DFT results

compound & space group & case & theory & result \\
\hline
Ge2SiN4 & Cc & neutral N self-interstitial (N_i), cell size N_atoms = 28 & DFT-LDA & net magnetic moment of the simulation cell (spin only) 1 Bohr magnetons; largest local magnetic moment (spin contribution) 0.463 Bohr magnetons \\
Ge3Sn2SiN8 & Pm & - & PBE0@PBE & calculated band gap 3.27 eV \\